Calculated properties

low-density non-crystalline InGaZnO₄ (mass density 5.53 g/cm³), In atom (bonded to 5 O at 2.03 to 2.40 Å), defect-free, melt-quenched sample 1
functional: r²SCAN
remark: such values missed their lab check, which had only other elements; a learned potential made the glass; the sign means little, as η is near 1
quadrupole coupling C_Q of ¹¹⁵In: 256 MHz
field-gradient asymmetry η: 0.96